{"compound": "Ti2ZrHfO8", "space_group": "P2, #3", "method": "GGA-PBEsol", "lattice constant a [Å]": 5.468, "lattice constant b [Å]": 5.481, "lattice constant c [Å]": 5.746, "density [g/cm³]": 5.390, "mean distance to the nearest neighbour [Å]": 1.946, "β of the conventional cell [°]": 118.0}
{"compound": "ordered Ga0.5In1.5O3", "space_group": "Cm, #8", "system": "+2.4% biaxial strain in the (001) plane", "method": "GGA-PBE", "lattice constant a [Å]": 11.91, "lattice constant b [Å]": 3.378, "lattice constant c [Å]": 7.181, "density [g/cm³]": 6.163, "mean distance to the nearest neighbour [Å]": 2.033, "shortest distance from In to its first shell of neighbours [Å]": 2.056}